Simulation summary

We ran r²SCAN on HfCoGe₂ (space group P4/nmm) (+4.5% equibiaxial strain in (110), other strain components zero) and found that its average distance from each atom to its closest neighbor is 2.560 Å, its shortest bond length from Ge to its first coordination sphere is 2.372 Å and its maximum first-shell bond length around germanium is 2.970 Å. We ran HISS on Cu₃AsSe₄ (space group I4̄2m) (remark: doubtful) and found that its calculated electronic band gap is 1.0 eV. In experiments on it, the band gap is 0.88 eV (298 K). We ran GGA-PBEsol on Ca₃Al (space group Pm3̄m) and found that its lowest optical-branch frequency at the BZ center (negative for an imaginary mode) is 117.2 1/cm. When ScBiSbInO₆ (space group R3) (under an applied pressure of 8 GPa) is calculated with GGA-PBEsol, the static relative permittivity is 39. When MgHg₂Zn₃S₆ (space group P3m1) is calculated with GGA-PBEsol, the directional harmonic mean hole mass ⟨1/mh*⟩⁻¹ is 0.392 m₀, the arithmetic mean of the Voigt and Reuss shear moduli is 22.33 GPa, the Hill-averaged Young's modulus is 60.22 GPa, the elastic stiffness coefficient c11 is 93.94 GPa and the elastic stiffness coefficient c12 is 51.35 GPa. When Si₅Sn (space group P3m1) is calculated with LDA, the heat of formation is 0.1 eV atom⁻¹. We ran PET-OMat-S (machine-learned potential) on TiPt₂O₆ (space group P3̄1m) and found that its bulk modulus B0 is 200 GPa. When C54 TiGe₂ (space group Fddd) (ε_[001] = -1.5%, uniaxial) is calculated with GGA-PBEsol (remark: without LO-TO splitting), the ω_max(Γ) is 336 1/cm.